{"formula": "dinickel germanide", "sg": "P6_3/mmc, No. 194", "xc": "vdW-DF", "mean atomic volume [Å^3/atom]": 12.7}